Simulation summary

According to r²SCAN+rVV10, R-3c Ni3C(01-12) on P41212 SiO2(100) has a d_min (film–substrate) of 1.89 angstrom. At the r²SCAN+rVV10 level, Mo(110) [Im-3m] on top of AlAs(110) [F-43m] (remark: this method failed a lab check: work of separation) shows an ideal work of separation of 2.74 J/m2. According to r²SCAN+rVV10, CaO(100) [Fm-3m] on top of MgMoO₄(110) [C2/m] has an ideal work of separation of 0.767 J/m2, a d_min (film–substrate) of 2.16 angstrom and an interfacial dipole of -1.14 eV. According to r²SCAN with HSE06 band edges, IrPt on a HfO₂ substrate (remark: a learned potential made the glass; doubtful) has an EF − Ev at the interface of 2.78 eV. At the r²SCAN+rVV10 with HSE06 band edges level, HoMg(110) [Pm-3m] on a Ba₂ZnSb₂(010) [Ibam] substrate (remark: this method failed a lab check: a barrier's change between two metals on one substrate; 4f levels left out) shows an Ec − EF at the interface of 0.133 eV and an EF − Ev at the interface of 0.482 eV. At the r²SCAN+rVV10 level, P63/mcm Ta5N6(10-10) on Fm-3m Cu(100), fit 2 shows an ideal work of separation of 3.72 J/m2, a d_min (film–substrate) of 2.10 angstrom and a work function difference (Ta₅N₆ minus Cu) of -0.681 eV. At the DFT-r2SCAN level, orthorhombic Ta-Ga compound TaGa (No. 63) shows a formation energy from the elements of -0.27 eV/atom. At the r²SCAN+rVV10 level, I4/mcm CuAl2(101) on Fddd RuGa2(111), fit 2 (remark: this method failed a lab check: work of separation) shows an ideal work of separation of 2.94 J/m2. At the r²SCAN+rVV10 level, MoSi₂(110) [I4/mmm] on top of Ag₂ZnSnS₄(001) [I-42m] shows a d_min (film–substrate) of 2.48 angstrom and an interfacial dipole of -0.593 eV. According to r²SCAN+rVV10, PtSi(101) [Pnma] on top of CaAgAs(10-10) [P-62m] (remark: this method failed a lab check: work of separation) has an ideal work of separation of 2.05 J/m2. According to r²SCAN+rVV10 with HSE06 band edges, Pm-3m Cu3Au(100) on Cmce Bi2TeO6(010) (remark: this method failed a lab check: a barrier's change between two metals on one substrate) has an Ec − EF at the interface of 0.291 eV and an EF − Ev at the interface of 2.67 eV. According to r²SCAN+rVV10 with HSE06 band edges, TaBO₄(110) [I4₁/amd]/BeO(10-10) [P6₃mc] has a valence band lineup (TaBO₄ measured from BeO) of -2.15 eV and a conduction band lineup (TaBO₄ measured from BeO) of -6.45 eV. According to r²SCAN+rVV10, PtCoO₂(01-12) [R-3m] on top of TiO₂(100) [P4₂/mnm] has a d_min (film–substrate) of 1.82 angstrom and an interfacial dipole of -0.428 eV. According to r²SCAN+rVV10, RuP₂(001) [Pnnm] on top of CuGaS₂(101) [I-42d] has an ideal work of separation of 1.51 J/m2, a d_min (film–substrate) of 2.26 angstrom and an interfacial dipole of 0.0844 eV. At the r²SCAN+rVV10 level, NbSi₂(10-10) [P6₂22] on top of MnF₂(100) [P4₂/mnm] (remark: this method failed a lab check: work of separation) shows an ideal work of separation of 1.20 J/m2. At the r²SCAN with HSE06 band edges level, the TiAl/ZnTe(001) metal-semiconductor junction (remark: this method failed a lab check: a barrier's change between two contacts on one III–V crystal; this method failed a lab check: a barrier's change between two nitrides or other such compounds on Si or Ge) shows an Ec − EF at the interface of 1.30 eV and an EF − Ev at the interface of 0.657 eV.